First-principles data

Crystal  Case  Theory  Remark  Transition level above valence band of GaN (+2/0) [eV]
C on Ga's site with added H near the interface of Si3N4 on the polar faces of GaN  Ga-face GaN(0001)/Si3N4, interface no. 1, 5.7 Å on the GaN side  TASK  one site in one model; the passivant doesn't stay bonded at the defect; the same calculation in HSE06 missed its lab check  1.87